Calculated properties

| formula | space group | system | functional | remark | result |
|---|---|---|---|---|---|
| TiO2 in the anatase structure with Ti-site substitution of 1 Zr per 8 f.u. | - | (001) film at +2% biaxial strain, space group P2, the ideal anatase cell's axes a ≤ b | r2SCAN+rVV10 | not checked against measurements; includes local shifts around the defects | average Ti polar off-centering along a 0.008 Å; mean Ti polar displacement along the b axis 0.008 Å; average c-axis polar displacement of titanium atoms 0.000 Å |
| Cu(111) with 25% of its top-layer atoms replaced by Mn | - | - | GGA-PBEsol | the added element's arrangement is assumed | mean d-band energy of surface-layer Cu relative to the Fermi energy -2.75 eV; mean d-band energy of surface-layer Mn relative to the Fermi energy -0.84 eV |
| gas-phase reaction Rh(EtCp)(chd) → Rh(cyclo[CH2CHCHCHCHCH]) + cyclo[C(CH2CH3)CHCH2CHCH] | - | chd: 1,3-cyclohexadiene | r2SCAN+rVV10//PBE0-D3(BJ) | the same calculation in ωB97M-V missed its lab check on main-group barriers; the saddle lies below the separated products; a bond opens before this saddle, over an unknown barrier | one-step enthalpy of activation, 298 K 260.3 kJ/mol |
| am-InGaZnO4 | - | In atom (neighbours O at 2.06, 2.06, 2.11 and 2.14 Å; nearest metal Ga at 3.02 Å; 2.18 Å from the defect) at an O vacancy (charge +1; the missing O was bonded to 3 In; nearest metals In at 1.9 Å, In at 2.0 Å, In at 2.2 Å, Zn at 3.1 Å and In at 3.2 Å) | LAK on r2SCAN geometries | a learned potential made the glass; it may ionize in a larger cell; this form is never the stable one in HSE06 | s-like net spin within the atom's PAW radius 0.006 electrons; p-projected spin density integrated over the atomic PAW sphere 0.003 electrons; d-orbital spin population in the atom's PAW sphere 0.004 electrons |
| thermal ALD of Rh on Rh(111) from Rh(CH2CHCH2)3, then O3 | - | doses: 10 Pa for 2 s then 100 Pa for 10 s, with 5 s purges | a mean-field microkinetic model on r2SCAN+rVV10//rev-vdW-DF2 (worse than guessing on published processes) | this model missed its lab check; depends on steps whose barriers are unknown; the model has no sink for the precursor's carbon, so any that stays limits growth; the slab's lower magnetic state isn't used; self-limited growth | net areal density of Rh atoms added per cycle at 200 °C 1.5 atoms/nm²; net areal density of Rh atoms added per cycle at 300 °C 1.6 atoms/nm²; net areal density of Rh atoms added per cycle at 400 °C 1.8 atoms/nm² |
| neutral Sc atom interacting with a neutral La atom in vacuum | - | lowest electronic state found, relative to the separated-atom limit | scalar-relativistic Hartree-Fock | not checked against measurements | interatomic potential at 0.3 Å 7575.3 eV; interatomic potential at 0.35 Å 5123.1 eV; interatomic potential at 0.4 Å 3616.8 eV; interatomic potential at 0.45 Å 2639.7 eV; interatomic potential at 0.5 Å 1936.5 eV; interatomic potential at 0.6 Å 1066.8 eV |
| gaseous HOI⁺ | - | doublet, cation of: hypoiodous acid | ωB97X-D3(BJ) | - | harmonic vibrational frequency of mode 1 of 3 (ascending order) 752 cm⁻¹; harmonic vibrational frequency of mode 2 of 3 (ascending order) 1105 cm⁻¹; harmonic vibrational frequency of mode 3 of 3 (ascending order) 3689 cm⁻¹ |
| Ti3P | P4_2/n, no. 86 | - | RPBE//rev-vdW-DF2 | not checked against measurements | ΔfH at T = 298 K, harmonic, referenced to Ti(s) + black P -0.849 eV per atom |
| SiO2(101) surface in the α-cristobalite phase with a silanol number of 4.9 OH/nm² (single silanols) | - | etch step (*O)3SiH + H2O(g) → (*O)3Si(OH) + H2(g) (H2O replacing H), 1.63 nm² supercell | transition-state theory on HSE06-D3(BJ)//r2SCAN+rVV10 with a ωB97M-V cluster correction | r2SCAN+rVV10 missed its lab check on barriers | log10 of the forward rate per vacant site (s⁻¹) from the gas at a reactant partial pressure of 1 Torr and 250 °C -10.3; log10 of the forward rate per vacant site (s⁻¹) from the gas at a reactant partial pressure of 1 Torr and 600 °C -5.4; log10 k (k in s⁻¹, reaction from the adsorbed state, 25 °C) -19.7; log10 k (k in s⁻¹, reaction from the adsorbed state, 250 °C) -6.0; log10 k (k in s⁻¹, reaction from the adsorbed state, 600 °C) 1.3 |
| polar Pca2_1 Hf0.5Zr0.5O2(111) slab between the (0001) faces of two ruthenium electrodes shorted together | - | 6 cation planes thick, ordered alloy, hcp Ru strained to fit the film, abrupt single-domain model, polarization counted from cubic fluorite, polarized from bottom to top, with one added O atom in the bottom electrode, one per 45 Å², neutral cell | PBEsol with a finer k-mesh on r2SCAN+rVV10 geometries | not checked against measurements | formation energy of the added O (relative to O2 at 0 K, uncorrected) 0.44 eV |
| HfF4⁻ + NH3 dissociation channel of gas-phase HfF4(NH3)⁻ (a loose complex of fragments) | - | - | ωB97M-V//ωB97X-D3(BJ) | not checked against measurements; the ion is at best metastable; a dipole-bound anion wouldn't show in this basis | 0 K dissociation energy 0.25 eV |
| amorphous InGaZnO_x (In/Ga/Zn molar ratio 4/2/3) | - | O atom (bonded to 3 In and 1 Zn; 2.97 Å from the defect) at interstitial H (charge +1; as a hydroxyl; nearest metals Zn at 2.3 Å, Zn at 2.4 Å, Zn at 2.8 Å, In at 2.9 Å and Zn at 2.9 Å) | r²SCAN | such values missed their lab check; a learned potential made the glass | ¹⁷O quadrupolar coupling constant C_Q 2.94 MHz; quadrupolar asymmetry 0.77 |